Calculated properties

formula & space group & system & theory & remark & result \\
\hline
monoclinic ZrO$_{2}$ & - & N$_{\mathrm{O}}$–N$_{\mathrm{O}}$ center, charge +3, spin 1/2, on the O site with 3 Zr at a mean 2.09 Å and the O site with 3 Zr at a mean 2.09 Å, about C1 symmetry, nucleus: O with 4 Zr at 2.13 to 2.33 Å, 2.83 Å from the atom with the most spin & PBEsol on HSE06 geometries & - & isotropic hyperfine parameter a for ¹⁷O -1.57 MHz; ¹⁷O anisotropic hfi parameter (A∥ − a)/2 -2.50 MHz; quadrupolar coupling constant χ of oxygen-17 0.80 MHz; net spin within the atom's Voronoi cell 0.018 electrons \\
monoclinic HfO$_{2}$ & P2$_{1}$/c & S$_{\mathrm{O}}$–Ti$_{\mathrm{Hf}}$ center, charge -2, spin 1, on the O site with 3 Hf at a mean 2.08 Å, about C1 symmetry, nucleus: O with 3 Hf at 2.09 to 2.21 Å and 1 Ti at 2.16 Å, 2.16 Å from the atom with the most spin & DFT-HSE06 & - & isotropic hyperfine parameter a for ¹⁷O 1.20 MHz; ¹⁷O anisotropic hfi parameter (A∥ − a)/2 -1.45 MHz; quadrupolar coupling constant χ of oxygen-17 0.31 MHz; quadrupolar asymmetry parameter η$_{Q}$ 0.54; net spin within the atom's Voronoi cell 0.048 electrons; site-projected net spin of p character (PAW sphere) 0.006 electrons \\
ordered Hf$_{0.5}$Zr$_{0.5}$O$_{2}$ & Pc & Al$_{\mathrm{Hf}}$–Al$_{\mathrm{Hf}}$ center, polar orthorhombic phase, Hf and Zr in alternate (001) planes, charge -1, spin 1/2, about C1 symmetry, nucleus: O with 1 Al at 1.86 Å, 1 Zr at 2.17 Å and 1 Hf at 2.26 Å, 2.86 Å from the atom with the most spin & DD-PBE0 on HSE06 geometries & this charge is never the stable one & isotropic hyperfine parameter a for ¹⁷O -5.85 MHz; ¹⁷O anisotropic hfi parameter (A∥ − a)/2 -5.74 MHz; quadrupolar coupling constant χ of oxygen-17 2.46 MHz; net spin within the atom's Voronoi cell 0.032 electrons \\
α-Al2O3 & R-3c & Pt on Al's site, charge -2, spin 1/2, about C1 symmetry, nucleus: O with 3 Al at 1.81 to 1.84 Å and 1 Pt at 2.01 Å, 2.01 Å from the atom with the most spin & PBEsol on HSE06 geometries & this charge is never the stable one & isotropic hyperfine parameter a for ¹⁷O -4.21 MHz; ¹⁷O anisotropic hfi parameter (A∥ − a)/2 -8.10 MHz; quadrupolar coupling constant χ of oxygen-17 1.87 MHz; net spin within the atom's Voronoi cell 0.055 electrons \\